crystal & space group & case & theory & remark & result \\
\hline
Cs2TlFeF6 & Fm-3m & (110) surface, 13.3 Å film & GGA-PBE & - & largest spin moment on one atom 3.861 μB \\
In3NAs2 & Imm2 & (100) surface, 8.0 Å film & PBE+D3(BJ) & - & electron affinity 4.26 eV \\
Pd₂AuSn₂ & P3m1 & (112̄0) surface plane, slab thickness = 4.4 Å & PET-MAD-S 1.6 (machine-learned potential) & - & surface energy 0.84 J/m2 \\
NiPdGe₂ & Pmn2₁ & - & LDA & doubtful: it includes the strain energy of another functional's geometry & formation energy -0.37 eV/atom \\
As2Sb2SeTe5 & Pm & sheet, 2 layers & HSE & - & theoretical smallest direct gap 0.684 eV \\
Cu₂InAlO₄ & P3̄m1 & (101̄0) surface plane, slab thickness = 10.6 Å & PBE+D3(BJ) & doubtful: it includes the strain energy of another functional's geometry & surface energy 0.80 J/m2 \\
NaAlGe & P4/nmm & (100) surface plane, slab thickness = 10.4 Å & r²SCAN & doubtful: it includes the strain energy of another functional's geometry & surface energy 0.65 J/m2 \\
Y₂ScInN₄ & R3̄m & - & LDA & - & electron effective mass 0.39 m_e \\